α-boron, electrons in the conduction band by PBEsol on HSE06 bands (remark: The power factor isn't converged with the carriers' mesh of wavevectors) => density of states mass of all valleys at 300 K 2.0 m_e, effective density of states at 300 K 6.9 ×10¹⁹ per cm³, modelled Seebeck coefficient at 1e18 per cm3 at 300 K -560 μV/K, modelled highest power factor at 300 K 120 μW/(cm K²), electronic permittivity 8.60, static permittivity 8.7
SrV2(P2O7)2 (P-1) by r2SCAN+U => mean on site force constant (Sr) 85 N/m, mean on site force constant (V) 347 N/m, mean on site force constant (P) 1010 N/m, mean on site force constant (O) 369 N/m
calcium dialuminate (CaAl4O7) (C2/c, #15) by r²SCAN => vibrational free energy (50 K) 87 meV/atom, vibrational free energy (100 K) 86 meV/atom, vibrational free energy (200 K) 80 meV/atom, vibrational free energy (298 K) 68 meV/atom, vibrational free energy (600 K) -1 meV/atom, vibrational free energy (1000 K) -145 meV/atom
Zn4Be3Si3O12S (P-43n, #218) by r²SCAN => strongest infrared line 916 cm-1, strongest infrared line's intensity 4852 km/mol, total infrared intensity 15677 km/mol, highest polar longitudinal frequency 1034 cm-1
RuSe2 (Pa-3), holes by r2SCAN with spin–orbit coupling (remark: The undoped crystal's own electrons and holes change the coefficient by 10 μV/K or more up to 10¹⁹ per cm³ at 600 K and up to 10²⁰ at 900 K, and the second set's often at heavier doping and lower temperature too. Those values, of which some even have their sign reversed, hang on the gap, and on giving electrons and holes the same relaxation time. r2SCAN usually makes a gap too narrow. HSE06 gives these bands a gap of 1.24 eV) => highest power factor over relaxation time (300 K) 34 ×10¹⁰ W/(m K² s), highest power factor over relaxation time (600 K) 53 ×10¹⁰ W/(m K² s), highest power factor over relaxation time (900 K) 58 ×10¹⁰ W/(m K² s)
Nd3WO6(BO3) (P6_3, #173) by r²SCAN (remark: 4f levels left out) => spontaneous polarisation 44.6 μC/cm², switching barrier upper bound 32.7 meV/atom, polar well depth upper bound 32.7 meV/atom, ideal switching field upper bound 19.3 MV/cm, non-polar reference's energy above the crystal 32.7 meV/atom
Y2Cu2O2SeS (P4mm, #99) by r²SCAN => formation energy -2.2 eV/atom
AuCd-type MoIr by PBEsol with spin–orbit coupling => plasma energy 6.4 eV, root mean square Fermi speed 0.58 ×10⁶ m/s, states of both spins at Fermi level 0.67 per eV per atom, electron phonon coupling lambda 0.45, transport electron phonon coupling 0.45, phonon energy below which half of the transport coupling lies 23 meV